Calculated properties

HSE06 gives AgAuCuVTe4 in P222 a volume of 31 Å³/atom.
r²SCAN predicts that AcLuS3 in Cmcm has a calculated E<sub>gap</sub> of 1.3 eV.
PBEsol gives BaScCuS3 in Cmcm a formation energy per atom of -1.7 eV/atom.
PET-OMAD-S+D3(BJ) (machine-learned potential) predicts that tetragonal Sc<sub>2</sub>InYN<sub>4</sub> in P4mm has a lowest ω<sub>opt</sub>(Γ) (< 0 if imaginary) of 111.5 1/cm.
PBEsol gives tetragonal Y<sub>2</sub>NiZnC in P4/mmm (remark: without LO-TO splitting) a highest-frequency Γ mode without LO–TO splitting of 785 1/cm.
HSE06 gives LaGa6Pd in P4/mmm (remark: doubtful) a near-Fermi-level density of states (DOS, window half-width ≈ 0.2 eV) of 0.247 states/eV per atom.
PBEsol predicts that tetragonal CdZn<sub>3</sub>Se<sub>4</sub> in P-4m2 ((110) plane strained biaxially by +0.75%) (remark: without LO-TO splitting) has a highest-frequency Γ mode without LO–TO splitting of 228 1/cm.
HSE06 predicts that L10 IrMn (under +3.6% shear between [110] and [001]) has a calculated E<sub>gap</sub> of 0.0 eV.